Computed values

r2SCAN gives Co₂LaZn (R3m, no. 160) a density of electronic states at ε_F of 0.55 per eV per atom.
r2SCAN+rVV10 gives As₆Eu₅Sn₂ (Pbam, no. 55) a per-atom electron population of the occupied As(4s) states of 1.5, an occupied As 4s band centre relative to E_F of -11.04 eV, a per-atom electron population of the occupied As(4p) states of 3.7 and an occupied As 4p band centre relative to E_F of -2.92 eV.
r2SCAN shifted to the HSE06 gap predicts that FSiSr (R-3m, no. 166) has a calculated excess of the optical onset over the energy gap of 0.54 eV, a direct absorption onset at α = 10 μm⁻¹ of 2.20 eV, a 589 nm absorption coefficient due to k-conserving transitions of 4.5 per μm and an ideal solar cell efficiency η (thickness L = 0.5 μm, direct absorption) of 15.1 %.
r2SCAN predicts that Pd₃PtSn (Pnma, no. 62) has a mean Pd Bader volume of 15.5 Å^3, a mean Pt Bader volume of 17.6 Å^3 and a mean Sn Bader volume of 15.0 Å^3.